Calculated properties

Calculations on hafnium on the silicon site neighboring hafnium on the silicon site (Hf_Si–Hf_Si) in beta-silicon nitride (space group P6₃/m) (charge -2, atom: Hf with 5 N at 1.99 to 2.75 Å, part of the defect) with PBEsol ΔSCF on r²SCAN geometries (remark: such values missed their lab check, which had only other elements; the frozen core may make Hf's shifts 10 to 20% too large) yield a core-level Hf 4f binding-energy shift (relative to Hf on Si's site at charge 0) of -1.78 eV.
Calculations on the reaction Co(iPr-dad)2* → Co(CH3CH(CH3)NCHCNCH(CH3)CH3)(iPr-dad)* + H* on Si-terminated CoSi2(111) precovered with 2.0 N(CH3)2 per nm² (1.49 nm² cell, iPr-dad: 1,4-diisopropyl-1,4-diazabutadiene) with optB88-vdW//rev-vdW-DF2 (remark: the same calculation in rev-vdW-DF2 missed its lab check on clean surfaces' barriers; the barrier may be too high, as the path starts above the reactants' lowest state; any barrier to entering the layer is left out) yield an energy of the transition state relative to the gas-phase reactant of -0.53 eV.
With HSE06 hybrid DFT, we obtain for an O vacancy near the interface of orthorhombic HfO₂(100) on amorphous SiO₂ (interface 1, depth 5.7 Å into a-SiO₂, 2 silicon neighbors) (remark: one site in one model; a metastable level; includes a wider rearrangement of the stack; this method missed its lab check; includes rebonding) a vertical level above valence band of orthorhombic HfO2 (charge +2 to +1) of 5.88 eV, a relaxation energy after the vertical transition (charge +2 to +1) of 2.81 eV, a vertical level above valence band of orthorhombic HfO2 (charge +1 to +2) of 0.47 eV, a relaxation energy after the vertical transition (charge +1 to +2) of 2.60 eV and a mass-weighted displacement ΔQ between the charge states (+2/+1) of 6.2 amu^½ Å.
Calculations on an O atom (bonded to 2 Ga and 1 Zn; 3.42 Å from the defect) at an O vacancy holding one H (charge +1; as H on metal; the missing O was bonded to 2 In, 1 Ga and 1 Zn; nearest metals Ga at 1.6 Å, Zn at 2.1 Å, In at 2.4 Å, In at 2.5 Å and Ga at 3.2 Å) in amorphous In-Ga-Zn oxide (In:Ga:Zn = 4:1:1) with LAK on r²SCAN geometries (remark: such values missed their lab check; a learned potential made the glass) yield a quadrupole coupling C_Q of ¹⁷O of 4.84 MHz.
Calculations on the second transition state in the aqueous cleavage of the Si-O bond of SiF-O at a corner of the prism Si6O9, on the edge between its two triangles, whose other corners bear H (a cluster model of SiO2) by water (helped by H3PO4) (3 further explicit waters, etchant at 1 mol/L, associative path; at this point: H transfer) with ωB97M-V/SMD//B3LYP-D4 yield a Si-O Wiberg bond order (bond to the leaving group) of 0.63, an intrinsic atomic orbital charge on the central Si of 1.92 e and an intrinsic atomic orbital charge on the leaving O of -1.00 e.
With RPBE on r²SCAN geometries, we obtain for one impact of a neutral 25 eV Ar atom on Si(100)-(2×1), with one H on each dimer atom, after adding 5.1 HF per nm² (incident along the surface normal, on a trajectory passing 1.55 Å from the F atom 0.4 Å above the top and 1.44 Å from the Si atom 0.5 Å below the top, substrate at 0 K) (remark: not checked against measurements; a longer run might end differently; one trajectory, not a mean) a lasting energy change (of the relaxed slab and whatever left it, at rest, over the untouched slab and the free projectile) of 0.54 eV.
Calculations on an O atom (bonded to 3 In; to 4 In without the defect; 2.73 Å from the defect) at an O vacancy (charge +2; the missing O was bonded to 3 In and 1 Zn; nearest metals Zn at 2.1 Å, In at 2.4 Å, In at 2.5 Å, In at 3.0 Å and Zn at 3.7 Å) in amorphous In-Zn mixed oxide with a molar In-to-Zn ratio of 2:1 with LAK on r²SCAN geometries (remark: such values missed their lab check; a learned potential made the glass; includes a lasting rearrangement of the glass) yield a quadrupole coupling C_Q of ¹⁷O of 4.03 MHz.
Calculations on the polar Pca2₁ phase of HfO₂ with 6.25 cat.% Y and compensating vacancies on 1.56% of O sites (Hf₃₀Y₂O₆₃ SQS supercell, one configuration, matched to the polar phase's (111) plane at 0% biaxial strain, own lowest-energy orientation) with DFT (PBEsol) (remark: not checked against measurements) yield a shortest edge of the pseudocubic cell of 5.034 Å, a middle edge of the pseudocubic cell of 5.077 Å and a longest edge of the pseudocubic cell of 5.236 Å.
Calculations on an In atom (bonded to 6 O; 3.88 Å from the defect) at an O vacancy holding one H (charge -1; as H on metal; the missing O was bonded to 4 In; nearest metals In at 2.0 Å, In at 2.3 Å, In at 2.3 Å, In at 2.3 Å and In at 3.6 Å) in amorphous In-Ga mixed oxide with a molar In-to-Ga ratio of 3:1 with r2SCAN meta-GGA (remark: not checked against measurements; a learned potential made the glass; it may ionize in a larger cell; metals trap two of the electrons, and in HSE06 such forms are almost never as stable as charge +1; without the cell's charged background, about 0.2 eV higher per unit of positive charge; with the core hole its sign may differ) yield an initial-state In 1s binding-energy shift (relative to its element's mean in the defect-free film) of -0.15 eV and an initial-state In 1s binding-energy shift (relative to the same atom without the defect) of -0.24 eV.
With LAK on r²SCAN geometries, we obtain for an In atom (bonded to 5 O; to 6 O without the defect; 3.13 Å from the defect) at an O vacancy with one H 2.8 Å away (charge -1; as H on metal; the missing O was bonded to 1 In, 1 Ga and 2 Zn; the metals nearest to the vacant site are Ga at 1.5 Å, In at 1.8 Å, Zn at 2.7 Å, Zn at 2.9 Å and Zn at 3.0 Å) in a-InGaZnO (In:Ga:Zn = 3:1:2) (remark: such values missed their lab check, which had only other elements; a learned potential made the glass; it may ionize in a larger cell; metals trap two of the electrons, and in HSE06 such forms are almost never as stable as charge +1) a quadrupole coupling C_Q of ¹¹⁵In of -429 MHz.
Calculations on the gas-phase reaction Al(CH3CH(CH3)O)(CH3)2 + SiH3OSiOSiH3 → Al(Si(CH3)(OSiH3)2)(CH3CH(CH3)O)(CH3) (second reactant: a molecular model of a twofold Si, which is a silylene; surface modeled: silica) with ωB97M-V//ωB97X-D3(BJ) (remark: not checked against measurements; the new group bends back onto the metal, which a surface may not allow) yield a Gibbs energy of reaction at 200 °C and 1 bar of -26.0 kJ/mol, a Gibbs energy of reaction at 300 °C and 1 bar of -5.7 kJ/mol and a Gibbs energy of reaction at 400 °C and 1 bar of 14.4 kJ/mol.
With HSE06 ΔSCF on r²SCAN+rVV10 geometries, we obtain for a surface Ti atom (bonded to 5 O, and to O of the adsorbate; 1.5 Å below the adsorbate-free surface's top heavy atom) beside the adsorbed product of the step O-Ti(OMe)3* + H2O → O-Ti(OH)(OMe)2* + MeOH (earlier: Ti(OMe)4 monomer binds at O-H and loses OMe as MeOH) on surface-hydroxylated anatase TiO₂(001) (4.7 OH_t/nm²) (at a coverage of 0.78/nm²) (remark: its lab check passed, but had no case like this; the real surface's full reconstruction is left out; its calibration, in a metal, may not carry over; the product may have lower forms; less sure for a transition metal in a compound) a core-level Ti 2p3/2 binding energy (from the vacuum level of the adsorbate-free surface, calibrated to one measured line) of 463.76 eV.
With HSE06 ΔSCF on r²SCAN+rVV10 geometries, we obtain for an F atom (bonded to Hf; one of 4 alike) of intact adsorbed HfF4 on F-terminated amorphous SiO₂ (4.1 F nm⁻²) (at a coverage of 0.69/nm²) (remark: not checked against measurements; one small patch, and a learned potential made the glass; the surface is metastable, as it has a lower form) a core-level F 1s binding-energy shift (relative to F bonded to Hf in gaseous HfF4) of -1.66 eV.
With r²SCAN ΔSCF on r²SCAN+rVV10 geometries, we obtain for an O atom (bonded to C, and to Ga of the surface) of intact adsorbed W(CO)6 on pristine GaN(10-10) (at a coverage of 1.01/nm²) (remark: its lab check passed, but had no case like this; at best metastable, as a reacted form is lower) a core-level O 1s binding energy (from the vacuum level of the adsorbate-free surface, calibrated to one measured line) of 536.89 eV.
With G0W0@ωB97X-D3(BJ)//ωB97X-D3(BJ), we obtain for gaseous CClI3 (name: chlorotriiodomethane) a binding energy of occupied level 7 (counted from the highest, with levels of like energy grouped) of 15.0 eV and a binding energy of occupied level 8 (counted from the highest, with levels of like energy grouped) of 18.7 eV.
Calculations on a Si dangling bond (backed by three N) (charge 0; spin moment 1 μB; 1.0 Å into the amorphous Si3N4 from the interface at the N face (000-1) of GaN; nearest its centre are Si at 0.0 Å, N at 1.8 Å and N at 1.8 Å) in a stack of Si₃N₄ on polar-face GaN with PBEsol on HSE06 geometries (remark: atoms' shifts narrowly missed their lab check; one small model of the interface) yield an initial-state Ga 2p binding-energy shift caused by the defect (mean over 2 atoms 3.1 Å from the defect's centre) of -0.01 eV, an initial-state Si 2p binding-energy shift caused by the defect (one atom 3.2 Å from the defect's centre) of -0.01 eV, an initial-state Si 2p binding-energy shift caused by the defect (one atom 3.3 Å from the defect's centre) of -0.02 eV, an initial-state N 1s binding-energy shift caused by the defect (one atom 3.5 Å from the defect's centre) of 0.02 eV and an initial-state N 1s binding-energy shift caused by the defect (mean over 2 atoms 3.6 Å from the defect's centre) of 0.00 eV.